Simulation summary

We ran rVV10 on BaBi2O4 [C2/m, monoclinic] (under biaxial strain of +2.4% in the (100) plane) and found that its computed smallest direct gap is 2.266 eV. When TiTaCu [P4/nmm, tetragonal] (pressure: 9 GPa) is calculated with HISS, the lowest optical phonon at the zone centre (negative if imaginary) is 101.4 cm⁻¹. When Hf2GeN4 [I-42d] (+2.4% uniaxial strain along [001], other dimensions held) is calculated with HSE06 hybrid DFT, the computed smallest direct gap is 2.836 eV, the energy relative to the unstrained cell is 6.576 meV/atom and the uniaxial stress, positive in tension is 6.602 GPa. We ran GAM on Pt3Au6ZnHg2 [Cmm2, orthorhombic] (under biaxial strain of +2% in the (100) plane) and found that its volume is 19 Å³ per atom. We ran GGA-PBEsol on Ba2Al3InSe4Te4 [Pm, monoclinic] and found that its longitudinal speed of sound in a polycrystal is 2.994 km/s, its transverse speed of sound in a polycrystal is 1.665 km/s and its elastic Debye temperature is 173.9 K. When Co2AgSi2 [P4/mbm, tetragonal] is calculated with GGA-PBEsol, the elastic constant C33 is 416.1 GPa, the elastic constant C44 is 64.57 GPa, the Poisson's ratio (Hill average) is 0.314, the longitudinal speed of sound in a polycrystal is 6.391 km/s, the transverse speed of sound in a polycrystal is 3.328 km/s and the elastic Debye temperature is 486.4 K. When GaAlB2P4 [Pm] (-2.4% biaxial strain in the (100) plane) is calculated with MACE-MPA-0 (machine-learned potential), the energy relative to the unstrained cell is 11.04 meV/atom and the mean in-plane stress, positive in tension is -4.747 GPa. When Ba3MgO [Pm-3m] is calculated with OFR2, the volume is 34 Å³ per atom. We ran r²SCAN+D3(BJ)-ATM on Cd2Si2P3Bi [C2, monoclinic] and found that its mean electron effective mass is 0.17 electron masses. When 3R delafossite YCuO2 (sheared by +3% between the [11-20] and [1-100] axes) is calculated with PET-OMat-S+D3(BJ) (machine-learned potential), the mean lattice thermal conductivity at 300 K is 15.55 W/(m K), the lattice thermal conductivity across the c axis at 300 K is 13.93 W/(m K), the lattice thermal conductivity along the c axis at 300 K is 18.78 W/(m K) and the mean lattice thermal conductivity at 300 K with a single isotope of each element is 15.68 W/(m K). We ran GGA-PBEsol on MgY2Al7 [P-4m2] (remark: doubtful) and found that its density of states within about 0.2 eV of the Fermi level is 0.408 states/eV per atom. We ran r2SCAN meta-GGA on Ti3C2N [P-3m1, trigonal] and found that its volume is 10 Å³ per atom.